Crystal, System, Functional, Remark, Result
amorphous Ga-Zn-O with Ga:Zn = 1:5, "Zn atom (bonded to 4 O; 2.48 Å from the defect) at interstitial H (charge +1; as a hydroxyl; nearest metals Ga at 2.4 Å, Zn at 2.4 Å, Zn at 2.5 Å, Ga at 2.6 Å and Zn at 2.7 Å)", HSE06 on r²SCAN geometries, such values missed their lab check; a learned potential made the glass, ⁶⁷Zn C_Q -21.1 MHz
amorphous In-Zn-O with In:Zn = 1:2, "Zn atom (bonded to 4 O at 1.91 to 2.00 Å), defect-free, melt-quenched sample 3", HSE06 on r²SCAN geometries, such values missed their lab check; a learned potential made the glass, ⁶⁷Zn C_Q -17.6 MHz
amorphous In-Zn-O with In:Zn = 1:5, "Zn atom (bonded to 4 O; to 5 O without the defect; 3.88 Å from the defect) at interstitial H (charge -1; as a hydroxyl; nearest metals Zn at 2.3 Å, Zn at 2.3 Å, Zn at 2.6 Å, In at 2.6 Å and In at 2.6 Å)", HSE06 on r²SCAN geometries, "such values missed their lab check; a learned potential made the glass; metals trap two of the electrons, and in HSE06 such forms are almost never as stable as charge +1", ⁶⁷Zn C_Q -21.8 MHz
amorphous In-Zn-O with In:Zn = 2:1, "Zn atom (bonded to 3 O; to 4 O without the defect; 1.99 Å from the defect) at an O vacancy with one H 2.8 Å away (charge -1; as H on metal; the missing O was bonded to 3 In; the metals nearest to the vacant site are In at 1.4 Å, Zn at 2.0 Å, Zn at 2.4 Å, In at 2.5 Å and Zn at 3.2 Å)", r²SCAN, "such values missed their lab check; a learned potential made the glass; the structure isn't a minimum in HSE06; it may ionize in a larger cell; metals trap two of the electrons, and in HSE06 such forms are almost never as stable as charge +1", ⁶⁷Zn C_Q 19.8 MHz; quadrupole asymmetry parameter η 0.67
amorphous Ga-Zn-O with Ga:Zn = 1:2, "Zn atom (bonded to 4 O; 3.51 Å from the defect) at an O vacancy with one H 3.8 Å away (charge -1; as H on metal; the missing O was bonded to 2 Ga and 1 Zn; the metals nearest to the vacant site are Zn at 1.7 Å, Ga at 1.8 Å, Zn at 2.1 Å, Zn at 2.4 Å and Zn at 2.8 Å)", r²SCAN, "such values missed their lab check; a learned potential made the glass; metals trap two of the electrons, and in HSE06 such forms are almost never as stable as charge +1", ⁶⁷Zn C_Q -23.2 MHz; quadrupole asymmetry parameter η 0.80
"amorphous multicomponent oxide with In, Ga and Zn cations in a mole ratio of 2:1:3", "Zn atom (bonded to 4 O; 3.73 Å from the defect) (the lower in coupling of 2 such) at interstitial H (charge -1; as H on metal; nearest metals Ga at 1.6 Å, In at 1.9 Å, Zn at 2.7 Å, Zn at 3.0 Å and Ga at 3.2 Å)", LAK on r²SCAN geometries, "such values missed their lab check; a learned potential made the glass; usually not the lowest form at this charge; the sign means little, as η is near 1", ⁶⁷Zn C_Q -25.9 MHz
amorphous Ga-Zn-O with Ga:Zn = 2:1, "Zn atom (bonded to 4 O; 2.42 Å from the defect) at interstitial H (charge +1; as a hydroxyl; nearest metals Zn at 2.4 Å, Ga at 2.5 Å, Ga at 2.8 Å, Ga at 2.8 Å and Ga at 2.9 Å)", r²SCAN, such values missed their lab check; a learned potential made the glass; includes a lasting rearrangement of the glass, ⁶⁷Zn C_Q -25.7 MHz; quadrupole asymmetry parameter η 0.59
amorphous Ga-Zn oxide (Ga:Zn = 1:1), "Zn atom (bonded to 4 O; 3.84 Å from the defect) at an O vacancy holding one H (charge +1; as H on metal; the missing O was bonded to 2 Ga and 1 Zn; nearest metals Ga at 1.8 Å, Ga at 2.7 Å, Zn at 3.0 Å, Zn at 3.5 Å and Ga at 3.6 Å)", r²SCAN, such values missed their lab check; a learned potential made the glass, ⁶⁷Zn C_Q 19.4 MHz; quadrupole asymmetry parameter η 0.65